First-principles data

Task: estimate the RPBE-D3//r2SCAN+rVV10 result for InMe3 adsorbed on Si(111), with one OH on each top Si atom (coverage 0.87 per nm², reacted: split into InC2H7O (with OH from the surface, unbound) and CH3 (on Si), 1 In-C bond opened) (remark: not checked against measurements; an idealized termination; other products may be lower).
Answer: reactive adsorption energy from the gas (negative if exothermic) -1.03 eV

Task: estimate the r2SCAN+rVV10 result for adsorbed WF₆ on bare amorphous Al₂O₃ (coverage 0.90 per nm², reacted: split into WF5 (on Al and O) and F (on Al), 1 W-F bond opened) (remark: not checked against measurements; one small patch, and a learned potential made the glass; other products may be lower).
Answer: reactive adsorption energy from the gas (negative if exothermic) -3.31 eV